Calculated properties

| Crystal | Symmetry | Theory | N(EF) [per eV per atom] | Band-structure Sommerfeld coefficient γ_band [mJ/(mol K²)] |
|---|---|---|---|---|
| Ba3Ni | Cmmm | r2SCAN+rVV10 | 0.74 | 7.00 |
| Ba4CaMg3 | Pmmm | r²SCAN | 0.78 | 14.64 |
| BaLa2Ir | R3m | r²SCAN | 0.68 | 6.44 |
| CaLa2C | P-3m1 | r²SCAN | 0.69 | 6.56 |
| Y8C5 | C2/m | r²SCAN | 0.13 | 3.9 |